DFT results

A neutral Ti-on-Si antisite in TiRuSi in Pnma (24-atom cell, from the pure elements) was studied in PBEsol, where its defect formation enthalpy ΔH$_f$ equals 2.13 eV.
Within HSE06, a neutral N interstitial in Ba5TaN4F2 in Amm2 (36-atom cell, from the pure elements) (remark: doubtful: it includes the strain energy of another functional's geometry) is found to have a defect formation enthalpy ΔH$_f$ of -2.74 eV.
A neutral O-site vacancy (VO) in ScPbIO$_6$ in P312 (27-atom host supercell, chemical potentials taken from the elemental phases) was studied in HSE06 (remark: doubtful: it includes the strain energy of another functional's geometry), where its defect formation enthalpy ΔH$_f$ equals 2.03 eV.
Within optB88-vdW, a neutral Pd vacancy in YPtPdIn in P63mc (32-atom cell, from the pure elements) (remark: doubtful: it includes the strain energy of another functional's geometry) is found to have a defect formation enthalpy ΔH$_f$ of 1.42 eV.
A neutral K-site vacancy (VK) (site 2 of 2) in K$_3$Ta$_2$FeO$_9$ in P-3m1 (30-atom host supercell, chemical potentials taken from the elemental phases) was studied in r2SCAN+rVV10 (remark: doubtful: it includes the strain energy of another functional's geometry), where its defect formation enthalpy ΔH$_f$ equals 4.97 eV.
Within r2SCAN+SOC, a neutral C self-interstitial ($\mathrm{C_{i}}$) in Hf$_3$C$_2$Sb in P6$_3$/mmc (36-atom host supercell, chemical potentials taken from the elemental phases) (remark: doubtful: it includes the strain energy of another functional's geometry) is found to have a defect formation enthalpy ΔH$_f$ of 1.95 eV.
A neutral Pd-site vacancy (VPd) (site 4 of 4) in TiMoPd$_6$ in Pmm2 (32-atom host supercell, chemical potentials taken from the elemental phases) was studied in PET-OMAD-S (machine-learned potential), where its defect formation enthalpy ΔH$_f$ equals 2.29 eV.
Within LDA, a neutral Ti-site vacancy (VTi) (11-fold site) in Ti$_5$GaSi$_2$ in I4/mcm (32-atom host supercell, chemical potentials taken from the elemental phases) (remark: doubtful: it includes the strain energy of another functional's geometry) is found to have a defect formation enthalpy ΔH$_f$ of 3.17 eV.
A neutral Sn-on-Ta antisite (6-fold site) in Ta4B3Sn in P63/mmc (48-atom cell, from the pure elements) was studied in r2SCAN+SOC, where its defect formation enthalpy ΔH$_f$ equals 6.36 eV.
Within PET-OMat-S+D3(BJ) (machine-learned potential), a neutral Sb-site vacancy (VSb) (site 2 of 3) in Ga$_7$P$_4$Sb$_3$ in Cm (42-atom host supercell, chemical potentials taken from the elemental phases) is found to have a defect formation enthalpy ΔH$_f$ of 1.69 eV.
Within SCAN, a neutral Al-site vacancy (VAl) (site 4 of 5) in InAl$_5$N$_5$As in P3m1 (36-atom host supercell, chemical potentials taken from the elemental phases) (remark: doubtful: it includes the strain energy of another functional's geometry) is found to have a defect formation enthalpy ΔH$_f$ of 3.71 eV.
A neutral Al-on-Pt antisite (AlPt) in TaPtAl in F-43m (24-atom host supercell, chemical potentials taken from the elemental phases) was studied in rSCAN (remark: doubtful: it includes the strain energy of another functional's geometry), where its defect formation enthalpy ΔH$_f$ equals 5.27 eV.
A neutral Pt-on-Rh antisite in Ir2RhPt in P4/mmm (32-atom cell, from the pure elements) was studied in r²SCAN, where its defect formation enthalpy ΔH$_f$ equals 0.31 eV.
A neutral Pd vacancy (site 4 of 5) in Sc3ZrPd12 in P4/mmm (32-atom cell, from the pure elements) was studied in vdW-DF3-opt1 (remark: doubtful: it includes the strain energy of another functional's geometry), where its defect formation enthalpy ΔH$_f$ equals 1.90 eV.
Within PET-OMat-S (machine-learned potential), a neutral C-site vacancy (VC) (site 1 of 2) in Zr$_8$C$_3$N$_4$ in C2/m (30-atom host supercell, chemical potentials taken from the elemental phases) is found to have a defect formation enthalpy ΔH$_f$ of 1.76 eV.
A neutral Ti-site vacancy (VTi) in TiP$_2$S$_6$ in R3 (36-atom host supercell, chemical potentials taken from the elemental phases) was studied in MACE-MPA-0 (machine-learned potential) (remark: doubtful: it includes the strain energy of another functional's geometry), where its defect formation enthalpy ΔH$_f$ equals 6.62 eV.